First-principles data

B3LYP-D3(BJ) energies with OrbMol vibrations in transition-state theory and a hole-coating simulation run on N,N-dimethyltrimethylsilylamine at a temperature of 380 °C finished: log10 of the slower surface's coated share = -6.25
B3LYP-D3(BJ) energies with OrbMol vibrations in transition-state theory and a hole-coating simulation run on SiH₃(NiPr₂) (100 °C) finished: log10 of the slower surface's coated share = -9.25